Calculated properties

KGeP [R3m] by PBEsol => bulk modulus 39 GPa
LaPtGaN [#129], +2.4% uniaxial strain along [100] by PET-OMat-S (machine-learned potential) => mean atomic volume 18.1 Å³/atom
ZrIr7 [#225] by PET-OMat-S (machine-learned potential) => speed of sound (longitudinal, polycrystalline) 5.173 km s⁻¹, speed of sound (shear waves, polycrystal) 2.999 km s⁻¹, Debye temperature (elastic) 400.9 K
Ta2Cr3C2N3 [#156], -2.25% biaxial strain in the (0001) plane by WC => near-Fermi-level density of states (DOS, window half-width ≈ 0.2 eV) 0.242 states/eV per atom
C15H7Cl2N4O2 [#14], at 2 GPa by rVV10 (remark: without LO-TO splitting) => maximum zone-center phonon frequency (no LO-TO splitting) 3205 cm⁻¹
CrAu4Mg3 [#139] by PBEsol (remark: not the ground state) => net magnetic moment μ 0.49 Bohr magnetons per atom
BeFe2Si [#123] by HSE06 (remark: doubtful: it relaxed to a cell whose proportions differ from the given one's by over 8%) => elastic tensor component C44 15.35 GPa, max. atomic spin moment ms 2.722 Bohr magnetons
AlB2-type molybdenum diboride, -1.5% biaxial strain in the (11-20) plane by r2SCAN => lattice strain Δd/d0 of the (11-20) planes 0.918 %
GdY2Zn6Al6 [Fmmm] by HSE06 => near-Fermi-level density of states (DOS, window half-width ≈ 0.4 eV) 0.224 states/eV per atom, spin polarization around the Fermi energy -2.77 %, max. atomic spin moment ms 7.174 Bohr magnetons
MoNi3Ge2Si2 [#38] by SevenNet-0 (machine-learned potential) => mean atomic volume 13.2 Å³/atom
Mo2TaNbAs6 [#8] by PET-MAD-S 1.6 (machine-learned potential) => mean atomic volume 18.5 Å³/atom
K2CeCu2S4 [#12] by HSE06 => mean distance d_avg of the 6 nearest atoms from the Ce site 2.722 Å
TiHfN2 [#166], at 6 GPa by PBEsol => mean atomic volume 10.2 Å³/atom
BaHfPb2O6 [P4mm] by SevenNet-l3i5 (machine-learned potential) (remark: doubtful: it relaxed to a cell whose proportions differ from the given one's by over 8%) => mean atomic volume 16.3 Å³/atom
B7NAs6 [#119] by PBEsol (remark: doubtful: the gap is so narrow that the bands may be inverted) => directional harmonic mean hole mass ⟨1/mh*⟩⁻¹ 0.266 m0
YAuPd4 [#216] by PBEsol => formation energy per atom -0.59 eV per atom
LaNa3Se3 [R-3] by vdW-DF-C09 (remark: doubtful: it includes the strain energy of another functional's geometry) => formation energy per atom -1.46 eV per atom
WTiCrC3 [#156] by HSE06 => net magnetic moment μ 0.11 Bohr magnetons per atom
RbUF6 [#148] by LDA+U => max. atomic spin moment ms 0.841 Bohr magnetons
Pb3ZrTiSnO9 [#8], -1.5% biaxial strain in the (010) plane, other dimensions held by PBEsol => directional harmonic mean hole mass ⟨1/mh*⟩⁻¹ 0.633 m0, strain-induced change in total energy 6.022 meV atom⁻¹, direction-averaged in-plane stress σip (positive for tension) -4.484 GPa
Ba3ZrTi2O9 [Amm2], +1% biaxial strain in the (001) plane by PET-OMat-S+D3(BJ) (machine-learned potential) => strain-induced change in total energy 2.687 meV atom⁻¹, direction-averaged in-plane stress σip (positive for tension) 3.117 GPa
ZrTiNbSb [#139] by HISS => mean atomic volume 19.3 Å³/atom
InBi4Se7 [#164] by HSE06+D3(BJ) (remark: doubtful: it includes the strain energy of another functional's geometry) => formation energy per atom -0.40 eV per atom
CdH2F4 [#70] by r2SCAN => electron effective mass 0.50 m0
CoPt2Ni3GeSi5 [#25] by r2SCAN => computed electronic band gap 0.00 eV
SrBaHfVO6 [#216], no spin by PBEsol => mean atomic volume 12.7 Å³/atom
V2B [#140] by MS-PBEl (remark: doubtful: it includes the strain energy of another functional's geometry) => formation energy per atom -0.57 eV per atom
In5PSb4 [#65] by r2SCAN => near-Fermi-level density of states (DOS, window half-width ≈ 0.2 eV) 0.448 states/eV per atom
RbMg4Sb3 [#123], -1% uniaxial strain along [001] by r²SCAN+D4 => directional harmonic mean hole mass ⟨1/mh*⟩⁻¹ 0.549 m0, strain-induced change in total energy 0.334 meV atom⁻¹, uniaxial stress σ (positive in tension) -0.349 GPa
platinum sesquisulfide [#166], at 3 GPa by rev-vdW-DF2 => near-Fermi-level density of states (DOS, window half-width ≈ 0.2 eV) 0.252 states/eV per atom
magnesium aluminate [#160] by GW (G0W0@r²SCAN) => computed electronic band gap 7.68 eV
Co4Pd3Ni3 [P3m1], -1% uniaxial strain along [11-20] by EAM (force field) => strain-induced change in total energy 0.642 meV atom⁻¹, uniaxial stress σ (positive in tension) -1.701 GPa